Simulation summary

When In<sub>3</sub>RbTe<sub>4</sub> in P4/mcc, #124 is calculated with r2SCAN+rVV10, the density is 5.76 g/cm³ and the cohesive energy is 2.98 eV/atom.
When V2IrSi in Ama2 is calculated with DFT-r2SCAN, the density is 10.27 g/cm³, the energy above competing phases is 129 meV/atom, the cohesive energy is 5.86 eV/atom and the states at Fermi level is 0.62 per eV per atom.